DFT results

compound  space group  system  theory  remark  energy relative to the P-6m2 ordering with 50% unlike pairs [meV atom⁻¹]
Cu2Ga2HfZr  P-6m2  P-6m2 ordering, 75% unlike pairs  HSE06  doubtful: it includes the strain energy of another functional's geometry  -13.51